Computed values

Task: estimate the GGA-PBE result for ScInGa2O6 (R3) (remark: doubtful).
Answer: hole mass (harmonic mean over directions) 1.880 m_e

Q: What does PBE0 give for WSe3 (P4/ncc)?
A: The calculated band gap is 1.39 eV.

Q: What does SevenNet-l3i5 (machine-learned potential) give for AuCuSnBi (P3m1) (biaxially strained by -1% in the (11-20) plane)?
A: The energy relative to the unstrained cell is 0.977 meV/atom and the mean in-plane stress, positive in tension is -0.687 GPa.

Task: estimate the GGA-PBEsol result for GeIn2S2Te2 (I-4m2).
Answer: volume 24.8 Å³ per atom

Task: estimate the GGA-PBEsol result for Th2MnN3 (C2/m).
Answer: magnetic moment 0.00 μB per atom

Q: What does GGA-PBE give for RbAu3S2 (C2/m)?
A: The density is 6.837 g/cm³, the mean distance to the nearest neighbour is 2.525 Å, the lattice constant a is 20.57 Å, the lattice constant b is 4.484 Å, the lattice constant c is 8.578 Å and the β of the conventional cell is 114.6 °.

Q: What does LDA give for LaInO3 (P3m1)?
A: The electron effective mass is 0.29 electron masses.

Q: What does GGA-PBEsol give for Ag3Sb (Pm-3m)?
A: The density of states within about 0.2 eV of the Fermi level is 0.288 states/eV per atom and the mean Fermi velocity is 10.62 10⁵ m/s.

Q: What does SCAN give for SiGeO4 (P1) (P1-type order, 50% pairs of dissimilar atoms) (remark: doubtful: it includes the strain energy of another functional's geometry)?
A: The energy relative to the P21 order is -16.23 meV/atom.

Q: What does r2SCAN+rVV10 give for Sr2CrGeO6 (Fm-3m)?
A: The magnetic moment is 0.20 μB per atom.

Task: estimate the GGA-PBE result for a sheet of AgGaSSe (remark: doubtful).
Answer: work function 5.32 eV

Q: What does GGA-PBE give for PbSi2Ge3 (P3m1) (+0.75% biaxial strain in the (0001) plane)?
A: The density of states within about 0.2 eV of the Fermi level is 0.136 states/eV per atom, the energy relative to the unstrained cell is 1.070 meV/atom and the mean in-plane stress, positive in tension is 0.840 GPa.

Q: What does r²SCAN give for Ba2Mn2CoF10 (C2/m)?
A: The largest spin moment on one atom is 4.610 μB.

Task: estimate the SevenNet-0 (machine-learned potential) result for Sn3Ge4C (P3m1) (-0.75% biaxial strain in the (10-10) plane).
Answer: energy relative to the unstrained cell 0.336 meV/atom and mean in-plane stress, positive in tension -0.407 GPa

Q: What does GGA-PBE give for NiZnSn2 (P-3m1)?
A: The density of states at the Fermi level is 0.417 states/eV per atom, the mean Fermi velocity is 8.438 10⁵ m/s, the shear modulus (Hill average) is 33.49 GPa, the Young's modulus (Hill average) is 87.07 GPa, the elastic constant C11 is 115.8 GPa and the elastic constant C12 is 57.66 GPa.

Q: What does MACE-MPA-0 (machine-learned potential) give for Hf3Zr2TiN6 (Cm) (ε_[100] = +0.5%, uniaxial)?
A: The volume is 11.6 Å³ per atom.

Task: estimate the LAK result for MnSiN2 (manganese silicon nitride) (Pna21) (biaxially strained by -1% in the (010) plane).
Answer: largest spin moment on one atom 4.285 μB

Q: What does GGA-PBEsol give for AlRuN2 (R-3m)?
A: The volume is 8.9 Å³ per atom.

Q: What does GGA-PBE give for CrHfCN (P4/mmm) (at the lattice parameters of TiHfCN)?
A: The mean distance to the nearest neighbour is 2.219 Å and the mean distance from the Cr site to its 6 nearest neighbours is 2.228 Å.

Q: What does SevenNet-0 (machine-learned potential) give for Li3AgAuBr5 (Imm2) (remark: doubtful: it includes the strain energy of another functional's geometry)?
A: The formation energy is -1.02 eV per atom.

Q: What does r²SCAN give for BaSrHfTiO6 (Cm)?
A: The shortest distance from Ba to its first shell of neighbours is 2.835 Å and the longest distance from Ba to its first shell of neighbours is 2.885 Å.

Q: What does mBJ give for CdZnS2 (P3m1) (+0.5% biaxial strain in the (0001) plane)?
A: The hole mass (harmonic mean over directions) is 0.746 m_e.

Q: What does PET-OMat-S (machine-learned potential) give for HgCdSeTe (P4/mmm)?
A: The elastic constant C44 is 17.86 GPa, the Poisson's ratio (Hill average) is 0.318, the longitudinal speed of sound in a polycrystal is 3.147 km/s, the transverse speed of sound in a polycrystal is 1.625 km/s and the elastic Debye temperature is 181.4 K.

Q: What does GGA-PBEsol give for cubic Laves phase SrIr2 (+2% biaxial (001) strain at constant perpendicular cell length)?
A: The density of states within about 0.2 eV of the Fermi level is 1.095 states/eV per atom, the energy relative to the unstrained cell is 15.84 meV/atom and the mean in-plane stress, positive in tension is 6.582 GPa.